Calculations on helium at an interstitial site (He_i) in rhombohedral ordered ScSe0.2S0.8 (R-3m, No. 166) with r2SCAN yield a binding energy (BE) of one additional He atom of -2.25 eV, a relaxation volume of one He interstitial of 8.3 Å³ and a net cell magnetic moment change ΔM for one added He atom of 0.00 μB. With r2SCAN, we obtain for helium at an interstitial site (He_i) in trigonal Pd7Al12 (P3m1, No. 156) (remark: in a cell of 19 atoms) a binding energy (BE) of one additional He atom of -1.07 eV and a relaxation volume of one He interstitial of 13.2 Å³. With r2SCAN, we obtain for helium at an interstitial site (He_i) in rhombohedral KZr2NiIr3PdAl2SbAs (R3m, No. 160) (remark: in a cell of 36 atoms) a binding energy (BE) of one additional He atom of -0.31 eV and a relaxation volume of one He interstitial of 4.0 Å³. With r2SCAN, we obtain for helium at an interstitial site (He_i) in orthorhombic ZrPdAs (Pmmn, No. 59) a binding energy (BE) of one additional He atom of -2.57 eV, a relaxation volume of one He interstitial of 7.3 Å³ and a net cell magnetic moment change ΔM for one added He atom of 0.00 μB.